Simulation summary

Formula & Space group & System & Theory & Remark & Result \\
\hline
Fe$_2$CoNi$_3$ & P$\bar{3}$m1 & (10$\bar{1}$0) face, 8.5 Å film & DFT-PBEsol & - & net magnetic moment μ 1.50 μB per atom \\
Hf$_5$ZrVN$_7$ & R3m & - & DFT (LDA) & not the ground state; doubtful & N(E) within ~0.4 eV of E$_F$ 0.408 states/eV per atom \\
Ru4Rh5 & I4/mmm & - & optB88-vdW & - & N(E) within ~0.4 eV of E$_F$ 1.028 states/eV per atom \\
Ba2Sr2SeTe3 & Cmmm & - & DFT-PBEsol & doubtful & average electron effective mass 0.36 m0 \\
Ir$_3$Ni$_4$ & I4/mmm & Ru atom occupying an Ir lattice site (Ru$_{Ir}$) (next to 8 Ir and 4 Ni), 1 in 15 & DFT-r2SCAN & - & N(E) within ~0.4 eV of E$_F$ 1.421 states/eV per atom \\
Sc$_5$HfN$_6$ & C2/m & Mo atom occupying a Sc lattice site (Mo$_{Sc}$) (site 1 of 3), 1 in 15 & optPBE-vdW & doubtful: it includes the strain energy of another functional's geometry & substitution energy 3.42 eV \\
CaCoS$_2$O$_8$ & C2/m & neutral O-site vacancy (V$_{O}$) (site 2 of 3), 36-atom cell & DFT-r2SCAN & - & calculated widest gap in the density of states around E$_F$ 1.784 eV; calculated occupied-unoccupied gap 1.784 eV \\
PbSi$_5$Ge$_6$ & P3m1 & As atom occupying a Ge lattice site (As$_{Ge}$) (site 2 of 6), 1 in 18 & DFT (LDA) & doubtful: it includes the strain energy of another functional's geometry & substitution energy 0.06 eV \\